Task: estimate the HSE06 hybrid DFT result for P replacing Pb in Pb₂ZrTiO₆ [R3m, #160] (on the 3a site with 9 O neighbours at a mean 2.77 Å) (remark: this charge state isn't settled).
Answer: nearest-neighbor P-O distance (charge state +3) 1.51 Å, displacement of P from the lattice site in charge state +3 1.10 Å, nearest-neighbor P-O distance (charge state +1) 1.64 Å, displacement of P from the lattice site in charge state +1 0.79 Å, nearest-neighbor P-O distance (charge state 0) 1.64 Å and displacement of P from the lattice site in charge state 0 0.77 Å